Calculated properties

Calculations on the 2H-Si (11$\bar{2}$0) surface (3.8 Å film, hydrogen-capped) with DFT (PBEsol) yield an electron affinity of 2.7 eV. Calculations on the (11-20) surface of InGaZnO4 [R3m] (4.9 Å film) with DFT (PBEsol) yield an electron affinity of 4.6 eV. Calculations on the rhombohedral In$_4$AlP$_3$As$_2$ (11$\bar{2}$0) surface [R3m, rhombohedral] (8.2 Å film) with PW91 yield an electron affinity of 4.0 eV. Calculations on a free-standing 2D crystal of magnesium tin oxide (MgSn$_3$O$_4$) with HSE06@PBE (remark: doubtful) yield an electron affinity of 2.5 eV. With DFT-LDA, we obtain for a (11$\bar{2}$0) thin film of indium gallium nitride (InGaN$_2$) (about 8 Å thick (on the ordered crystal's own axes)) an electron affinity of 5.0 eV. Calculations on the (110) surface of tetragonal yttrium scandium nitride (YScN$_2$) [P4/mmm, tetragonal] (11.7 Å film) with HSE06 hybrid DFT yield an electron affinity of 2.7 eV. With DFT (PBEsol), we obtain for the (100) surface of orthorhombic hafnium vanadium oxide (HfVO$_4$) [Cmmm, orthorhombic] (6.5 Å film) an electron affinity of 5.8 eV. With HSE06@PBE, we obtain for a free-standing 2D crystal of monoclinic magnesium calcium chloride (MgCaCl$_4$) [P2/m, monoclinic] (2 layers) an electron affinity of 2.2 eV. With DFT (PBEsol), we obtain for the (010) surface of Si2GeC [Cm] (3.4 Å film) an electron affinity of 4.1 eV. Calculations on the monoclinic In$_4$GaAs$_2$Sb$_3$ (010) surface [Cm, monoclinic] (6.7 Å film) with PBEsol+D3 yield an electron affinity of 4.4 eV. With DFT (PBEsol), we obtain for the orthorhombic PdS$_2$ (010) surface (5.6 Å film) an electron affinity of 4.9 eV. Calculations on the rhombohedral Bi (11$\bar{2}$0) surface [R$\bar{3}$m, rhombohedral] (6.8 Å film) with DFT-LDA yield an electron affinity of 4.4 eV. Calculations on the (11$\bar{2}$0) surface of rhombohedral rubidium lanthanum oxide (RbLaO$_2$) [R$\bar{3}$m, rhombohedral] (5.6 Å film) with DFT (PBE) yield an electron affinity of 1.4 eV. With DFT (PBE), we obtain for a free-standing 2D crystal of sodium gallium oxide (NaGaO$_2$) (remark: doubtful) an electron affinity of 1.2 eV. With PBE+D3(BJ), we obtain for a free-standing 2D crystal of rhombohedral Sb$_2$SeTe$_2$ [R3m, rhombohedral] (1 layer) (remark: doubtful) an electron affinity of 4.5 eV. With revTPSS, we obtain for the rutile GeO$_2$ (001) surface (4.3 Å film) an electron affinity of 6.1 eV. With PBE+D3, we obtain for the (010) surface of orthorhombic potassium sodium chloride (KNa$_2$Cl$_3$) [Immm, orthorhombic] (14.8 Å film) an electron affinity of 1.4 eV. With r2SCAN meta-GGA, we obtain for the (100) surface of TiVO4 [I-4m2] (5.7 Å film) (remark: doubtful) an electron affinity of 4.8 eV. With HSE06@PBE, we obtain for the trigonal PbSiC$_2$ (11$\bar{2}$0) surface [P3m1, trigonal] (6.8 Å film) an electron affinity of 4.4 eV. With r2SCAN meta-GGA, we obtain for a free-standing 2D crystal of InSb$_3$Te$_6$ (remark: doubtful) an electron affinity of 4.6 eV. Calculations on the (11-20) surface of InGaAlAs3 [P3m1] (8.2 Å film) with DFT (PBEsol) yield an electron affinity of 4.1 eV. Calculations on a sheet of MoWS4 with DFT (PBEsol) yield an electron affinity of 4.1 eV. With optB86b-vdW, we obtain for the monoclinic BaNCSCl (010) surface [P2$_1$/m, monoclinic] (9.1 Å film) an electron affinity of 1.9 eV. With PBE+D3(BJ), we obtain for a free-standing 2D crystal of monoclinic Bi$_2$InSb$_3$Te$_9$ [Cm, monoclinic] (2 layers) (remark: doubtful) an electron affinity of 4.7 eV. With PBEsol+D3(BJ), we obtain for the trigonal MgHg$_2$STe$_2$ (11$\bar{2}$0) surface [P3m1, trigonal] (8.9 Å film) an electron affinity of 4.3 eV. Calculations on the (110) surface of theta-Al2O3 [C2/m] (11.3 Å film) with HSE06@PBE yield an electron affinity of 2.4 eV. When Al2O3 (phase not stated) is measured, the electron affinity is 1 eV. With DFT-LDA, we obtain for the wurtzite CdO (10$\bar{1}$0) surface [P6$_3$mc, hexagonal] (6.2 Å film) an electron affinity of 5.6 eV. Calculations on a free-standing 2D crystal of Ga$_6$SeS$_5$ with SCAN (remark: doubtful) yield an electron affinity of 3.9 eV. Calculations on a free-standing 2D crystal of gamma-GaSe (1 layer) with DFT (PBE) yield an electron affinity of 3.8 eV. Measurements on GaSe (phase not stated) find an electron affinity of 3.35 eV. With HSE06@PBE, we obtain for a (10$\bar{1}$0) thin film of zinc sulfide (ZnS) (about 13 Å thick, with Te for the outermost S) an electron affinity of 3.4 eV. With DFT (PBEsol), we obtain for the monoclinic Ga$_4$PAsSb$_2$ (010) surface [Cm, monoclinic] (6.2 Å film) an electron affinity of 4.8 eV. Calculations on the (10-10) surface of wurtzite SiGe [P63mc] (13.5 Å film, hydrogen-capped) with HSE06@PBE yield an electron affinity of 3.3 eV.